PBEsol+SOC gives Ca2GeTe2F2 (space group P-4m2) a computed minimum direct band gap of 1.408 eV.